As$_{2}$InP$_{4}$Se$_{12}$Tl (P1) was studied in MACE-MPA-0 (machine-learned potential), where its bulk modulus equals 6 GPa.
Ge$_{8}$InNi$_{6}$TlY$_{4}$ (I$\bar{4}$2m) was studied in GGA-PBEsol, where its bulk modulus equals 114 GPa.
yttrium diselenide (YSe$_{2}$) (P$\bar{1}$) was studied in SevenNet-0+D3(BJ) (machine-learned potential) (remark: doubtful: it relaxed to a cell whose proportions differ from the given one's by over 8%), where its bulk modulus equals 56 GPa.
Within MACE-MPA-0+D3(BJ) (machine-learned potential), AlGa$_{7}$Se$_{5}$Te$_{3}$ (P3m1) is found to have a bulk modulus of 34 GPa.
Cu3ScAl2SiSe8 (P-4) was studied in PET-OMat-S (machine-learned potential), where its bulk modulus equals 50 GPa.
Within SevenNet-0 (machine-learned potential), Ba4In4As3P (Pm) is found to have a bulk modulus of 29 GPa.
Ag$_{3}$Al$_{5}$ (P4/mmm) was studied in EAM (force field), where its bulk modulus equals 88 GPa.
PtRh$_{4}$Ti$_{5}$ (P4/mmm) was studied in PET-OMat-S (machine-learned potential), where its bulk modulus equals 184 GPa.